First-principles data

Y3NiAl3Si2 in P-62m; r2SCAN meta-GGA; CIE L* 76; a* value -2; yellowness (b*) 0.00; metric chroma C*ab 2
VP in Pnma; r2SCAN meta-GGA; CIE L* 74; a* value 3; yellowness (b*) 7; metric chroma C*ab 7
Pa3Ni4Si4 in Immm; r2SCAN meta-GGA; CIE L* 78; a* value -2; yellowness (b*) 7; metric chroma C*ab 8
Sc4NiPt3 in Pmmm; r2SCAN meta-GGA; CIE L* 74; a* value 0.00; yellowness (b*) 28; metric chroma C*ab 28